LDA on r²SCAN+rVV10 geometries run on short-circuited RuO2(101)/AlN(0001)/RuO2(101) capacitor with a wurtzite film and O-terminated electrodes, 8 cation planes thick, rutile RuO2 strained to fit the film, single domain, polarized from bottom to top, with one N vacancy in the outermost layer at the bottom interface, one per 50 Å², neutral cell (remark: not checked against measurements; an electrode reconstructed; the defect may be spread over several sites) finished: E_f(vacancy) (vs. N2 at 0 K, uncorrected) = -1.05 eV
PBEsol on r²SCAN+rVV10 geometries run on short-circuited Pt(111)/Hf0.5Zr0.5O2(111)/Pt(111) capacitor with the film in the ferroelectric Pca2_1 phase, 6 cation planes thick, ordered alloy, fcc Pt strained to fit the film, abrupt single-domain model, polarization counted from cubic fluorite, polarized from bottom to top, with one O vacancy just under cation plane 3 from the bottom (by its place in the cubic fluorite), on a site that is threefold in the bulk, one per 45 Å², neutral cell (remark: not checked against measurements; an electrode reconstructed; includes a local reversal of the film's polarization; the defect may be spread over several sites; includes a change in the film far from the defect; includes a slide or shear of the stack; includes the electrode's rearranging) finished: E_f(vacancy) (vs. O2 at 0 K, uncorrected) = 3.78 eV
PBEsol on r²SCAN+rVV10 geometries run on short-circuited MoSi2(110)/wurtzite AlN(0001)/MoSi2(110) capacitor, 8 cation planes thick, tetragonal MoSi2 strained to fit the film, abrupt single-domain model, polarized from bottom to top, with one N vacancy in the outermost layer at the bottom interface, one per 75 Å², neutral cell (remark: not checked against measurements; an electrode reconstructed) finished: E_f(vacancy) (vs. N2 at 0 K, uncorrected) = 3.26 eV